1. Cs4CdP2 [R-3m]: r2SCAN+rVV10 mean electron effective mass 0.31 electron masses
2. CaSi2B2O8 [Pnma]: DFT (r2SCAN) mean electron effective mass 0.55 electron masses